Computed values

crystal & system & theory & remark & result \\
\hline
amorphous SiO2 with 4.1 OH per nm² & etch step (*O)2SiF2 + H2(g) → (*O)SiHF2 + *OH (H2 breaking the Si-O back bond; once the site has reacted with 1 HF), at the Si that starts bonded to F at 1.57, F at 1.58, O at 1.60 and O at 1.61 Å, whose 1.61 Å bond breaks, 1.45 nm² cell & transition-state theory on HSE06-D3(BJ)//r2SCAN+rVV10 with a ωB97M-V cluster correction & r2SCAN+rVV10 missed its lab check on barriers; one patch of a glass that a learned potential made; one site of one small amorphous model; the surface is metastable, as it has a lower form & log10 of the rate of crossing the barrier in s⁻¹ (from the gas at 1 Torr, per free site, 25 °C) -38.2; log10 of the rate of crossing the barrier in s⁻¹ (from the gas at 1 Torr, per free site, 250 °C) -20.1; log10 of the rate of crossing the barrier in s⁻¹ (from the gas at 1 Torr, per free site, 600 °C) -10.5 \\
Si(100)-(2×1), with one H on each dimer atom & reaction Si-H* + HfBr4 → Si-HfBr3* + HBr (ligand exchange on a hydrogen-ended surface), 1.18 nm² cell & transition-state theory on r2SCAN+rVV10 & not checked against measurements; the products lie above the transition state & log10 of the rate of crossing the barrier in s⁻¹ (from the gas at 1 Torr, per free site, 100 °C) -16.2; log10 of the rate of crossing the barrier in s⁻¹ (from the gas at 1 Torr, per free site, 200 °C) -12.5; log10 of the rate of crossing the barrier in s⁻¹ (from the gas at 1 Torr, per free site, 300 °C) -10.0; log10 of the rate of crossing the barrier in s⁻¹ (from the gas at 1 Torr, per free site, 400 °C) -8.3; log10 of the rate constant of crossing the barrier in s⁻¹ (from the adsorbed state, 100 °C) -9.2; log10 of the rate constant of crossing the barrier in s⁻¹ (from the adsorbed state, 200 °C) -4.4 \\